Simulation summary

Ba2SnBi2 (space group Ibam, no. 72) was studied in r²SCAN, where its density of states within about 0.2 eV of the Fermi level equals 0.333 states/eV per atom. Cu2GeSe3 (space group Cmc2_1, no. 36) (-1.5% biaxial strain in the (010) plane, other dimensions held) was studied in N12-SX, where its calculated band gap equals 1.00 eV. In experiments on unstrained Cu2GeSe3 (tetragonal), the band gap is 0.79 eV (77 K, photoconductivity). Within r2SCAN+rVV10, infinite-layer SrCuO2 (space group P4/mmm, no. 123) is found to have a density of states within about 0.2 eV of the Fermi level of 0.174 states/eV per atom and a mean Fermi velocity of 6.909 10⁵ m/s. Within GGA-PBEsol, La3Rh2CdGa2 (space group Amm2, no. 38) is found to have a lowest optical phonon at the zone centre (negative if imaginary) of 36.50 cm⁻¹. KRbMnF5 (space group Pmmm, no. 47) was studied in PBEsol+DMFT, where its calculated band gap equals 2.65 eV. Co2Al3 (space group P-3m1, no. 164) (-1% biaxial strain in the (11-20) plane) was studied in MEAM (force field), where its volume equals 13.4 Å³ per atom. Rb2HgSe2 (space group C2/m, no. 12) was studied in GGA-PBEsol (remark: without LO-TO splitting), where its top optical phonon equals 252 cm⁻¹. V3Se2Te4 (space group P3m1) was studied in LDA (remark: doubtful: it includes the strain energy of another functional's geometry), where its energy of formation equals -0.38 eV per atom.